DFT results

La2MgZnN (space group P4/mmm, No. 123), at 4.5 GPa
functional: AM05
lowest zone-centre optic mode frequency (negative when imaginary): 33.51 cm-1

Li3Tl (space group Fm-3m), at 3 GPa
functional: GGA-PBEsol
lowest zone-centre optic mode frequency (negative when imaginary): 216.5 cm-1

Cu2ZnSiS2Te2 (space group C2)
functional: PET-MAD-S 1.6 (machine-learned potential)
lowest zone-centre optic mode frequency (negative when imaginary): 71.25 cm-1

ordered SnS0.4Se0.6 (space group I4/mmm, No. 139), on the lattice of Pb5S2Se3
functional: r²SCAN
lowest zone-centre optic mode frequency (negative when imaginary): -112.7 cm-1

Li3PSSe3 (space group Cm, No. 8)
functional: GGA-PBEsol
lowest zone-centre optic mode frequency (negative when imaginary): 51.61 cm-1
relative permittivity εr (electronic contribution, averaged over directions): 5.181
long-wavelength index of refraction (isotropic average): 2.276

BaAuSn3 (space group I4mm, No. 107)
functional: r²SCAN
lowest zone-centre optic mode frequency (negative when imaginary): 49.70 cm-1

scheelite-type CaMoO4 (space group I4_1/a, No. 88), +2% biaxial strain in the (001) plane
functional: r²SCAN
lowest zone-centre optic mode frequency (negative when imaginary): 121.8 cm-1
relative permittivity εr (electronic contribution, averaged over directions): 3.685
long-wavelength index of refraction (isotropic average): 1.920
optical birefringence (extraordinary minus ordinary): -0.002
measured: unstrained CaMoO4 (powellite, I41/a): size of the birefringence = 0.011 (at 589 nm); unstrained CaMoO4 (powellite, tetragonal, I41/a): refractive index = 1.974 (at 589 nm)

ScGe (space group Cmcm), -0.8% biaxial strain in the (001) plane
functional: PET-MAD-S 1.6 (machine-learned potential)
lowest zone-centre optic mode frequency (negative when imaginary): 105.0 cm-1